InGaZnO₄ in the amorphous phase, Ga atom (bonded to 4 O; 3.76 Å from the defect) at an O vacancy holding one H (charge +1; as H on metal; the missing O was bonded to 2 Ga and 1 Zn; nearest metals Ga at 1.9 Å, Zn at 2.4 Å, Ga at 2.9 Å, Ga at 3.0 Å and In at 3.5 Å) by r2SCAN (remark: such values missed their lab check; a learned potential made the glass) → quadrupole coupling C_Q of ⁷¹Ga 14.1 MHz, field-gradient asymmetry η 0.58
methylated a-SiO₂ representing SiOCH, with surface densities of 2.8 nm⁻² for Si-CH₃ and 1.4 nm⁻² for OH, MoO2Cl2 adsorbed on a full inhibitor layer of butylphosphonic acid (bound by BuPO3H2 + OH* → PC4H10O3* + H2O; 0.7 per nm²), 1.45 nm² cell by transition-state theory on optB88-vdW//r²SCAN+rVV10 (remark: not checked against measurements; one patch of a glass that a learned potential made; the slab may have a lower form; with estimated vibrations) → Arrhenius activation energy of molecular desorption (400 °C) 0.83 eV, log10 of the rate constant of molecular desorption in s⁻¹ (250 °C) 9.3, log10 of the rate constant of molecular desorption in s⁻¹ (400 °C) 11.1, log10 of the rate constant of molecular desorption in s⁻¹ (550 °C) 12.2